First-principles data

1. Cs2ZrCl6 (space group Fm-3m), (110) surface, 14.6 Å film: DFT-PBEsol ionization potential 7.21 eV
2. Ba2VO4 (space group I4/mmm), (001) surface, 13.3 Å film: DFT-r2SCAN ionization potential 1.04 eV